DFT results

* wet-etch step in which HCl in water breaks the In-N bond of the InN cluster model InCl<sub>2</sub>(H<sub>2</sub>O)-NH<sub>2</sub>, with 3 extra waters treated explicitly, 1 mol L⁻¹ preassembled etchant, metal first coordinates the incoming group: LC-ωPBE-D3(BJ)/SMD//B3LYP-D4 (remark: this method missed its lab check; the metal has fewer neighbors than in many solids, so may react far more easily than its film; the metal may hold too few waters; ωB97M-V's barriers on metals are below measured ones) ΔG‡(25 °C, largest rise from reactants or any earlier minimum) 50.8 kJ mol⁻¹, log10 of the Eyring rate constant per bond (s⁻¹) at 25 °C and 1 M preassociated etchant 3.9
* S-doped Σ5 (001) twist grain boundary of fcc Rh, on Rh sites, solute coverage 2.77 atoms/nm²: r2SCAN meta-GGA (remark: the solute changed the boundary's structure) smallest distance between an sulfur atom and any rhodium atom 2.20 Å, Bader charge of the S solute -0.29 e, extra boundary-normal displacement of the grains compared with the clean boundary (positive = expansion) 0.00 Å
* free-standing HfO<sub>2</sub> slab (parent phase: monoclinic P21/c, orientation: (-101), cation layers: 8), after adsorption of 4 H<sub>2</sub>O per 35 Å² on each of the two surfaces: r2SCAN+rVV10 (remark: not checked against measurements) average surface M–O_3c bond length 2.09 Å, average net atomic charge (Bader) of surface oxygen with 3 cation neighbors -1.30 e, mean d(M–OH) for surface OH bonded to 1 cation 2.14 Å, ⟨q<sub>Bader</sub>⟩ of μ_1-OH at the surface -0.71 e, average M–OH bond length for surface OH coordinated to 2 cations 2.23 Å, average Bader charge per surface OH group with 2 cation neighbors -0.71 e
* C at the Σ11 (113)[1-10] symmetric tilt grain boundary in bcc Mo, one solute atom per 0.99 nm²: r2SCAN meta-GGA (remark: only its sign was checked against measurements) free-surface minus interface segregation energy per solute atom (Rice-Wang, negative = embrittling), with the most stable site on either fracture surface 0.66 eV, change in work of separation per unit area (solute at its most stable site on either fracture surface) 0.11 J m-2
* otherwise H-covered 4H-SiC(000-1) with bilayer steps, reaction SiHCl3(g) → SiCl3* + H* (dissociative adsorption) at two neighbouring atoms of a step's edge (bare Si and bare Si), 2.62 nm² cell: transition-state theory on rev-vdW-DF2//r2SCAN+rVV10 (remark: r2SCAN+rVV10 missed its lab check on barriers; a barrierless path may exist; a spin crossing wasn't calculated; a structure isn't fully relaxed; its electronic state is in doubt) log10 of the reaction rate per free site in s⁻¹ from the gas at 1 Torr and 1100 °C 4.1, log10 of the reaction rate per free site in s⁻¹ from the gas at 1 Torr and 1350 °C 4.0, log10 of the reaction rate per free site in s⁻¹ from the gas at 1 Torr and 1600 °C 3.9
* wurtzite Al<sub>0.67</sub>Sc<sub>0.33</sub>N co-doped with Zn (2.08% of cation sites) and Si (2.08% of cation sites), zero stress, one Al<sub>30</sub>Sc<sub>16</sub>SiZnN<sub>48</sub> special quasirandom structure (SQS), single-domain: r2SCAN+rVV10 (remark: not checked against measurements) piezoelectric constant e<sub>33</sub> 2.54 C/m2, piezoelectric constant e<sub>31</sub> -0.73 C/m2, piezoelectric constant e<sub>15</sub> -0.25 C/m2, effective e<sub>31</sub> of a clamped film -2.34 C/m2
* H/Si(100)-(2×1) (1 ML, one H per dimer atom), C atom (in C11H21O2; bonded to H and 2 C) of reacted 2,2,6,6-tetramethyl-3,5-heptanedione (enol) (turned into C11H21O2 (with H from the slab, on Si)), coverage = 0.42/nm2: r2SCAN ΔSCF on r2SCAN+rVV10 geometries (remark: not checked against measurements; other products may be lower) core-level C 1s binding-energy shift (relative to C bonded to H and 2 C in gaseous Hthd) -1.33 eV, initial-state part of the C 1s shift (relative to C bonded to H and 2 C in gaseous Hthd) -0.14 eV, final-state (screening) part of the C 1s shift (relative to C bonded to H and 2 C in gaseous Hthd) -1.19 eV
* amorphous Si3N4 with 4.3 NH2 and 4.3 NH per nm², tetrakis(dimethylamido)hafnium adsorbed on a full inhibitor layer of trichloro(propyl)silane (bound by Si(nPr)Cl3 + H* → SiC3H7Cl2* + HCl; 2.6 per nm²), less one molecule per cell,, 1.16 nm² cell, gas at 10 Pa: transition-state theory on ωB97M-V//r2SCAN+rVV10 (remark: not checked against measurements; a better pose may have been missed; one patch of a glass that a learned potential made; the slab has a lower form; with estimated vibrations) lg θ<sub>eq</sub> for molecular adsorption at 250 °C, with no reactions considered -9.2